{"compound": "AlGaN2", "space_group": "Cm", "method": "GGA-PBEsol", "highest zone-center phonon frequency of the computed cell [1/cm]": 703.2}
{"compound": "Al3N2As", "space_group": "Cm", "method": "GGA-PBE", "length of lattice vector a [Å]": 5.841, "unit-cell parameter b [Å]": 10.35, "unit-cell parameter c [Å]": 3.303}
{"compound": "ordered ZnS₀.₇₅Te₀.₂₅", "space_group": "P3m1, trigonal", "system": "(112̄0) face, thickness t = 9.8 Å", "method": "PET-OMat-S (machine-learned potential)", "E_surf [J/m²]": 0.2}
{"compound": "rock-salt InP", "space_group": "Fm-3m", "method": "r²SCAN", "density of electronic states g(E) within roughly 0.2 eV on either side of the Fermi level [states/eV per atom]": 0.483, "average electron speed at the Fermi level [10⁵ m/s]": 7.120}